{"formula": "NbCrMnAl", "sg": "#216", "xc": "r2SCAN+SOC", "spin contribution to the magnetization [T]": 0.63}
{"formula": "MnCr2Se4", "sg": "#227", "xc": "r2SCAN+SOC", "spin contribution to the magnetization [T]": 0.85}